Simulation summary

## HfTiAl4 (F-43m)
DFT-PBEsol results
bulk modulus: 121 GPa

## Mg2CuAlSe4 (I-42m)
PET-OMAD-S (machine-learned potential) results
bulk modulus: 56 GPa

## CsCuSe (Cmcm)
MACE-MPA-0+D3(BJ) (machine-learned potential) results
bulk modulus: 18 GPa

## Ru2CuAl (Pmmm)
MACE-MPA-0 (machine-learned potential) results
bulk modulus: 212 GPa

## Sr2Ca2Bi2S (I4/mmm)
AM05 results
bulk modulus: 36 GPa

## zinc germanium nitride (ZnGeN2) (I-42d)
hybrid DFT (HSE06) results
bulk modulus: 188 GPa

## Hf2Zr2CN3 (P-3m1)
hybrid DFT (HSE06) results
bulk modulus: 261 GPa

## SnPtS4 (Imma)
DFT (r2SCAN) results
bulk modulus: 50 GPa

## scandium niobate (ScNbO4) (C2/c)
SevenNet-0 (machine-learned potential) results
bulk modulus: 137 GPa

## CdHgZn2Te3Se (Cm)
DFT-PBEsol results
bulk modulus: 48 GPa

## Li2ZnBr3Cl (Cm)
PET-OMAD-S+D3(BJ) (machine-learned potential) results
bulk modulus: 20 GPa

## Cd2HgBeS4 (Pmm2)
PET-OMat-S (machine-learned potential) results
bulk modulus: 57 GPa

## YSc4AlN6 (Pmmm)
PET-OMAD-S+D3(BJ) (machine-learned potential) results
bulk modulus: 204 GPa

## ZrSc7Bi4 (I-42m)
PET-OMat-S (machine-learned potential) results
bulk modulus: 66 GPa

## half-Heusler TaCoSn (F-43m)
DFT-PBEsol results
bulk modulus: 182 GPa

## NiAg2 (I4/mmm)
hybrid DFT (HSE06) results
bulk modulus: 113 GPa

## YPd2Al3 (P6/mmm)
DFT-PBEsol results
bulk modulus: 124 GPa

## PdAgN2 (P6_3/mmc)
DFT-PBEsol results
bulk modulus: 178 GPa

## YNi4Al (Cmmm)
MACE-MPA-0 (machine-learned potential) results
bulk modulus: 136 GPa

## MgCdZnO3 (P6_3mc)
PET-OMAD-S (machine-learned potential) results
bulk modulus: 116 GPa

## Mg4Mn4Sn3Ge (I4mm)
PET-OMat-S (machine-learned potential) results
bulk modulus: 46 GPa

## tantala (Ta2O5) (C2/m)
DFT (r2SCAN) results
bulk modulus: 69 GPa

## NiIn2 (Fm-3m)
DFT-PBEsol results
bulk modulus: 93 GPa

## B3PAsSb (P3m1)
DFT-PBEsol results
bulk modulus: 132 GPa